PBE predicts that AuNiAl4 (Cccm) (remark: doubtful: it includes the strain energy of another functional's geometry) has a formation energy of -0.35 eV per atom.
LAK gives orthorhombic GeVCSn (Pmm2) (remark: doubtful: it includes the strain energy of another functional's geometry) a formation energy of 0.59 eV per atom.
PET-OMAD-S (machine-learned potential) predicts that hexagonal LaH$_2$Cl (P6/mmm) has a formation energy of -1.04 eV per atom.
rev-vdW-DF2 predicts that Sn4SSeTe6 (Pm) has a formation energy of -0.17 eV per atom.
PBE predicts that WMoS6 (P4mm) has a formation energy of -0.10 eV per atom.
PBE gives C15 TaV$_2$ a formation energy of -0.11 eV per atom.
LAK gives monoclinic ZrGePbO$_6$ (P2) (remark: doubtful: it includes the strain energy of another functional's geometry) a formation energy of -1.94 eV per atom.
PBE gives InGaAl5As7 (Cm) a formation energy of -0.43 eV per atom.
PET-OMat-S (machine-learned potential) gives cubic ScB$_{12}$ a formation energy of -0.19 eV per atom.
MACE-MPA-0 (machine-learned potential) gives hexagonal Ta$_3$VC$_2$ (P6$_3$/mmc) a formation energy of -0.43 eV per atom.
PBEsol predicts that Si2CGe (P-4m2) has a formation energy of 0.28 eV per atom.
LDA gives GaAlAsSb (Pmm2) a formation energy of -0.26 eV per atom.
PBEsol gives Pb3Si4C5Ge2 (Cm) a formation energy of 0.50 eV per atom.
PBEsol gives CsCl-type TaW (remark: doubtful: it includes the strain energy of another functional's geometry) a formation energy of -0.09 eV per atom.
PET-OMat-S (machine-learned potential) gives HfPd5 (F-43m) a formation energy of -0.39 eV per atom.
PW91 gives monoclinic Sc$_2$InAl$_2$N$_5$ (C2/m) a formation energy of -1.13 eV per atom.